P-type carriers in ottemannite Sn2S3 was studied in HSE06 + spin-orbit coupling, where its Seebeck coefficient at 900 K (doping 1e+18 per cm³) equals 628 μV/K, its Seebeck coefficient at 900 K (doping 1e+19 per cm³) equals 462 μV/K, its Seebeck coefficient at 900 K (doping 1e+20 per cm³) equals 265 μV/K and its Seebeck coefficient at 900 K (doping 1e+21 per cm³) equals 81 μV/K. P-type carriers in monoclinic NH4NaPO3F·H2O [No. 7] was studied in HSE06 + spin-orbit coupling (remark: The holes are so heavy that they may hop rather than move in bands, which the calculation assumes), where its Seebeck coefficient at 900 K (doping 1e+18 per cm³) equals 822 μV/K, its Seebeck coefficient at 900 K (doping 1e+19 per cm³) equals 624 μV/K, its Seebeck coefficient at 900 K (doping 1e+20 per cm³) equals 425 μV/K and its Seebeck coefficient at 900 K (doping 1e+21 per cm³) equals 222 μV/K. Within r2SCAN + spin-orbit coupling, p-type carriers in hexagonal Na2O2 [No. 189] is found to have a Seebeck coefficient at 900 K (doping 1e+18 per cm³) of 855 μV/K, a Seebeck coefficient at 900 K (doping 1e+19 per cm³) of 657 μV/K, a Seebeck coefficient at 900 K (doping 1e+20 per cm³) of 459 μV/K and a Seebeck coefficient at 900 K (doping 1e+21 per cm³) of 264 μV/K. Within r2SCAN + spin-orbit coupling, electrons in Ca3MoO6 [C2/m] is found to have a Seebeck coefficient at 900 K (doping 1e+18 per cm³) of -768 μV/K, a Seebeck coefficient at 900 K (doping 1e+19 per cm³) of -570 μV/K, a Seebeck coefficient at 900 K (doping 1e+20 per cm³) of -373 μV/K and a Seebeck coefficient at 900 K (doping 1e+21 per cm³) of -187 μV/K. Within HSE06 + spin-orbit coupling, n-type conduction in silinaite (NaLiSi2O5·2H2O) is found to have a Seebeck coefficient at 900 K (doping 1e+18 per cm³) of -552 μV/K, a Seebeck coefficient at 900 K (doping 1e+19 per cm³) of -355 μV/K and a Seebeck coefficient at 900 K (doping 1e+20 per cm³) of -170 μV/K. Within HSE06 + spin-orbit coupling, n-type conduction in tetragonal Cs2PtCl4 [No. 123] is found to have a Seebeck coefficient at 900 K (doping 1e+18 per cm³) of -697 μV/K, a Seebeck coefficient at 900 K (doping 1e+19 per cm³) of -498 μV/K, a Seebeck coefficient at 900 K (doping 1e+20 per cm³) of -300 μV/K and a Seebeck coefficient at 900 K (doping 1e+21 per cm³) of -106 μV/K. P-type carriers in orthorhombic BaCuScS3 [No. 63] was studied in r2SCAN + spin-orbit coupling (remark: The undoped crystal's own electrons and holes change the coefficient by 10 μV/K or more up to 10¹⁸ per cm³ at 900 K, and the second set's often at heavier doping and lower temperature too. Those values hang on the gap, and on giving electrons and holes the same relaxation time. r2SCAN usually makes a gap too narrow. HSE06 gives these bands a gap of 1.76 eV), where its Seebeck coefficient at 900 K (doping 1e+18 per cm³) equals 621 μV/K, its Seebeck coefficient at 900 K (doping 1e+19 per cm³) equals 489 μV/K, its Seebeck coefficient at 900 K (doping 1e+20 per cm³) equals 298 μV/K and its Seebeck coefficient at 900 K (doping 1e+21 per cm³) equals 133 μV/K. P-type carriers in tetragonal AgCuIn2Te4 [No. 82] was studied in HSE06 + spin-orbit coupling, where its Seebeck coefficient at 900 K (doping 1e+18 per cm³) equals 496 μV/K, its Seebeck coefficient at 900 K (doping 1e+19 per cm³) equals 400 μV/K, its Seebeck coefficient at 900 K (doping 1e+20 per cm³) equals 215 μV/K and its Seebeck coefficient at 900 K (doping 1e+21 per cm³) equals 86 μV/K. Holes in wurtzite BeS [P63mc] was studied in HSE06 + spin-orbit coupling, where its Seebeck coefficient at 900 K (doping 1e+18 per cm³) equals 694 μV/K, its Seebeck coefficient at 900 K (doping 1e+19 per cm³) equals 496 μV/K, its Seebeck coefficient at 900 K (doping 1e+20 per cm³) equals 302 μV/K and its Seebeck coefficient at 900 K (doping 1e+21 per cm³) equals 136 μV/K. P-type carriers in beta-Bi2Ti4O11 was studied in r2SCAN + spin-orbit coupling, where its Seebeck coefficient at 900 K (doping 1e+18 per cm³) equals 751 μV/K, its Seebeck coefficient at 900 K (doping 1e+19 per cm³) equals 552 μV/K, its Seebeck coefficient at 900 K (doping 1e+20 per cm³) equals 355 μV/K and its Seebeck coefficient at 900 K (doping 1e+21 per cm³) equals 164 μV/K. Within HSE06 + spin-orbit coupling, holes in GaNbO4 [P2/c] is found to have a Seebeck coefficient at 900 K (doping 1e+18 per cm³) of 875 μV/K, a Seebeck coefficient at 900 K (doping 1e+19 per cm³) of 677 μV/K, a Seebeck coefficient at 900 K (doping 1e+20 per cm³) of 479 μV/K and a Seebeck coefficient at 900 K (doping 1e+21 per cm³) of 282 μV/K. N-type conduction in rhombohedral KH3F4 [No. 167] was studied in HSE06 + spin-orbit coupling, where its Seebeck coefficient at 900 K (doping 1e+18 per cm³) equals -567 μV/K, its Seebeck coefficient at 900 K (doping 1e+19 per cm³) equals -370 μV/K and its Seebeck coefficient at 900 K (doping 1e+20 per cm³) equals -183 μV/K. Electrons in Ca2Bi2O5 [P21/c] was studied in HSE06 + spin-orbit coupling, where its Seebeck coefficient at 900 K (doping 1e+18 per cm³) equals -680 μV/K, its Seebeck coefficient at 900 K (doping 1e+19 per cm³) equals -481 μV/K, its Seebeck coefficient at 900 K (doping 1e+20 per cm³) equals -283 μV/K and its Seebeck coefficient at 900 K (doping 1e+21 per cm³) equals -89 μV/K. P-type carriers in tetragonal TlSe [No. 140] was studied in r2SCAN + spin-orbit coupling (remark: The undoped crystal's own electrons and holes change the coefficient by 10 μV/K or more up to 10¹⁸ per cm³ at 300 K, up to 10¹⁹ at 600 K and up to 10²⁰ at 900 K, and the second set's often at heavier doping and lower temperature too. Those values, of which some even have their sign reversed, hang on the gap, and on giving electrons and holes the same relaxation time. r2SCAN usually makes a gap too narrow. HSE06 gives these bands a gap of 0.44 eV), where its Seebeck coefficient at 900 K (doping 1e+18 per cm³) equals -103 μV/K, its Seebeck coefficient at 900 K (doping 1e+19 per cm³) equals -63 μV/K and its Seebeck coefficient at 900 K (doping 1e+20 per cm³) equals 122 μV/K. N-type conduction in monoclinic Ti3O3N2 [No. 8] was studied in r2SCAN + spin-orbit coupling, where its Seebeck coefficient at 900 K (doping 1e+18 per cm³) equals -695 μV/K, its Seebeck coefficient at 900 K (doping 1e+19 per cm³) equals -497 μV/K, its Seebeck coefficient at 900 K (doping 1e+20 per cm³) equals -300 μV/K and its Seebeck coefficient at 900 K (doping 1e+21 per cm³) equals -113 μV/K. Within HSE06 + spin-orbit coupling, p-type carriers in orthorhombic YTeO3(NO3) [No. 64] is found to have a Seebeck coefficient at 900 K (doping 1e+18 per cm³) of 761 μV/K, a Seebeck coefficient at 900 K (doping 1e+19 per cm³) of 563 μV/K, a Seebeck coefficient at 900 K (doping 1e+20 per cm³) of 365 μV/K and a Seebeck coefficient at 900 K (doping 1e+21 per cm³) of 173 μV/K. P-type carriers in orthorhombic BiCuSnS4 [No. 74] was studied in r2SCAN + spin-orbit coupling (remark: The undoped crystal's own electrons and holes change the coefficient by 10 μV/K or more up to 10²⁰ per cm³ at 300 K, up to 10²⁰ at 600 K and up to 10²¹ at 900 K, and the second set's often at heavier doping and lower temperature too. Those values, of which some even have their sign reversed, hang on the overlap, and on giving electrons and holes the same relaxation time. r2SCAN can close a real gap. HSE06 gives these bands a gap of 0.29 eV), where its Seebeck coefficient at 900 K (doping 1e+18 per cm³) equals -55 μV/K, its Seebeck coefficient at 900 K (doping 1e+19 per cm³) equals -52 μV/K, its Seebeck coefficient at 900 K (doping 1e+20 per cm³) equals -15 μV/K and its Seebeck coefficient at 900 K (doping 1e+21 per cm³) equals 110 μV/K. N-type conduction in rhombohedral BiMg2GaO6 [No. 146] was studied in HSE06 + spin-orbit coupling, where its Seebeck coefficient at 900 K (doping 1e+18 per cm³) equals -514 μV/K, its Seebeck coefficient at 900 K (doping 1e+19 per cm³) equals -318 μV/K and its Seebeck coefficient at 900 K (doping 1e+20 per cm³) equals -142 μV/K. Within HSE06, n-type conduction in tetragonal HoIrSi3 [No. 107] is found to have a Seebeck coefficient at 900 K (doping 1e+18 per cm³) of 4 μV/K, a Seebeck coefficient at 900 K (doping 1e+19 per cm³) of 4 μV/K, a Seebeck coefficient at 900 K (doping 1e+20 per cm³) of 4 μV/K and a Seebeck coefficient at 900 K (doping 1e+21 per cm³) of 4 μV/K. N-type conduction in orthorhombic Ba5SeS4 [No. 71] was studied in HSE06 + spin-orbit coupling, where its Seebeck coefficient at 900 K (doping 1e+18 per cm³) equals -642 μV/K, its Seebeck coefficient at 900 K (doping 1e+19 per cm³) equals -444 μV/K, its Seebeck coefficient at 900 K (doping 1e+20 per cm³) equals -251 μV/K and its Seebeck coefficient at 900 K (doping 1e+21 per cm³) equals -92 μV/K. Within r2SCAN + spin-orbit coupling, holes in LaSiO3F [P-62c] is found to have a Seebeck coefficient at 900 K (doping 1e+18 per cm³) of 795 μV/K, a Seebeck coefficient at 900 K (doping 1e+19 per cm³) of 597 μV/K, a Seebeck coefficient at 900 K (doping 1e+20 per cm³) of 398 μV/K and a Seebeck coefficient at 900 K (doping 1e+21 per cm³) of 199 μV/K. Within HSE06 + spin-orbit coupling, p-type carriers in tetragonal SrLaAlO4 [No. 107] is found to have a Seebeck coefficient at 900 K (doping 1e+18 per cm³) of 837 μV/K, a Seebeck coefficient at 900 K (doping 1e+19 per cm³) of 638 μV/K, a Seebeck coefficient at 900 K (doping 1e+20 per cm³) of 440 μV/K and a Seebeck coefficient at 900 K (doping 1e+21 per cm³) of 246 μV/K. Within HSE06 + spin-orbit coupling, p-type carriers in monoclinic Li4Ca3Si2N6 [No. 12] is found to have a Seebeck coefficient at 900 K (doping 1e+18 per cm³) of 712 μV/K, a Seebeck coefficient at 900 K (doping 1e+19 per cm³) of 514 μV/K, a Seebeck coefficient at 900 K (doping 1e+20 per cm³) of 317 μV/K and a Seebeck coefficient at 900 K (doping 1e+21 per cm³) of 130 μV/K. P-type carriers in tetragonal TiSn2O6 [No. 136] was studied in r2SCAN + spin-orbit coupling, where its Seebeck coefficient at 900 K (doping 1e+18 per cm³) equals 700 μV/K, its Seebeck coefficient at 900 K (doping 1e+19 per cm³) equals 502 μV/K, its Seebeck coefficient at 900 K (doping 1e+20 per cm³) equals 306 μV/K and its Seebeck coefficient at 900 K (doping 1e+21 per cm³) equals 134 μV/K.